SrHF (P-62m, no. 189) by HSE06 -> theoretical lowest direct bandgap 4.91 eV